First-principles data

[r²SCAN+rVV10] α-AlF3(01-12) decorated with a single added AlF3 unit, reaction Al* + 3 F* + PEt3(g) → AlF3(PEt3)(g) at the added Al atom (originally bonded to 5 F), surface unit cell of 1.92 nm² (remark: not checked against measurements): ΔE_rxn per atom removed (overall reaction) = 1.72 eV